First-principles data

silver bismuth telluride (AgBiTe2) (space group R-3m) / r²SCAN+rVV10 / bulk over shear modulus 2.64 / longitudinal sound speed 3.21 km/s / transverse sound speed 1.61 km/s / mean sound speed 1.81 km/s / Debye temperature 175 K / minimum lattice thermal conductivity 0.38 W/(m K)
Tb2Cu(SO4)2(TeO3)2 (space group P-1) / r²SCAN shifted to the HSE06 gap / refractive index at 589 nm (at 34° from c) 1.74 / refractive index at 589 nm (at 56° from b) 1.81 / refractive index at 589 nm (at 9° from a) 1.83
MgHf2Zn2 (space group P4/mbm) / r²SCAN / volume 18.5 Å³ per atom
yttrium zinc silicide (Y6ZnSi2) (space group Immm) / r²SCAN / mean Bader charge (Y) 1.08 e / mean Bader charge (Zn) -2.35 e / mean Bader charge (Si) -2.07 e
thallium terbium yttrium sulfide (Tl2TbYS4) (space group P2/m) / r²SCAN+rVV10 (remark: 4f levels left out) / computed least direct gap 1.92 eV / computed band gap with spin-orbit coupling 1.62 eV / computed least direct gap with spin-orbit coupling 1.90 eV
AgCdAsO4 (space group Fdd2) / r²SCAN / distance to the next valence band 0.00 eV
Sc3In2 (space group R-3m) / r²SCAN / states at the Fermi level per eV per atom of its element (Sc 3d) 1.15 / states at the Fermi level per eV per atom of its element (In 5s) 0.013 / states at the Fermi level per eV per atom of its element (In 5p) 0.24
TiV4Cr intermetallic (space group P4/mmm) / r²SCAN / unscreened plasma energy of free electrons 3.76 eV / least unscreened plasma energy over polarisations 2.72 eV / lowest plasmon 9.84 eV / sunlight absorbed by an opaque piece 41 % / daylight through a 10 nm film 19 % / width of hyperbolic range 0.00 eV